DFT results

[PET-OMAD-S (machine-learned potential)] InKS [#63] (remark: without LO-TO splitting): ω_max(Γ) = 264 cm⁻¹
[HSE06] CaRh2Y (110) surface [#123], 4.8 Å slab: calculated band gap = 0.00 eV
[WC] CoNb6Rh [#200]: mean density of states in a window of roughly ±0.4 eV centred on EF = 0.982 states/eV per atom, ΔH_mix relative to Nb3Rh (Pm-3n) and Nb3Co (Pm-3n) = 4.152 meV atom⁻¹
[r²SCAN] Ga2NiRhSr (100) surface [#119], 8.2 Å slab: E_surf = 1.23 J m⁻²
[r²SCAN] Cu5PdY6 (010) surface [#65], 21.8 Å slab: workfunction = 3.22 eV
[PBEsol] TlSe-type In0.5Ga0.5Se (100) surface [#140], 4.0 Å slab (remark: doubtful: the gap is so narrow that the bands may be crossed or inverted): calculated band gap = 0.11 eV
[r²SCAN] AlCuTi2 (001) surface [#11], 15.0 Å slab: workfunction = 4.12 eV
[r²SCAN+D3(BJ)] CuMgSe4Zn2 (100) surface [#121], 11.2 Å slab (remark: doubtful: it includes the strain energy of another functional's geometry): E_surf = 0.72 J m⁻²